Compound, Symmetry, Method, Remark, Maximum zone-center phonon frequency (no LO-TO splitting) [cm^-1]
MgCdZn₂O₄, No. 65, DFT (PBEsol), without LO-TO splitting, 542
Zr₄Ag₃In, No. 123, DFT (PBEsol), without LO-TO splitting, 212